Simulation summary

According to DFT-LDA, a sheet of SnO (Pmn21, no. 31) (2L) has a calculated lowest direct bandgap of 2.363 eV. Experiment gives bulk SnO (P4/nmm) a smallest direct gap of 2.27 eV.
At the HSE06 hybrid DFT level, the (110) surface of zinc-blende ZnS (F-43m) (9.5 Å film) shows a calculated lowest direct bandgap of 3.667 eV. When bulk ZnS (β, F-43m) is measured, the band gap is 3.6 eV (0 K).
According to DFT (PBEsol), an ordered Ge0.5Si0.5O2(100) slab (P-421m, no. 113) (d_slab = 8.6 Å) has a calculated lowest direct bandgap of 3.001 eV.
At the r2SCAN+rVV10 level, the (010) surface of TlBS3 (P21/c) (11.8 Å film) shows a calculated lowest direct bandgap of 2.399 eV.
According to SCAN, ordered Rb0.5K0.5Br0.5I0.5 (P4/mmm, no. 123) has a calculated lowest direct bandgap of 4.532 eV.
According to r2SCAN+rVV10, a thortveitite-type Cd2As2O7(110) slab (d_slab = 5.5 Å) has a calculated lowest direct bandgap of 2.786 eV.
At the HSE06 hybrid DFT level, ordered Sc0.5Ga0.5N (P3m1, no. 156) shows a calculated lowest direct bandgap of 3.564 eV.
At the DFT (PBE) level, a TiSiC2(10-10) slab (P63mc, no. 186) (d_slab = 11.2 Å) shows a calculated lowest direct bandgap of 0.575 eV.